DFT results

When a single Al adatom on the Ir(100) surface is calculated with r2SCAN+rVV10 (remark: this method missed its lab check on metal adatoms), the ΔE_ads from the free atom (negative = exothermic) is -6.005 eV.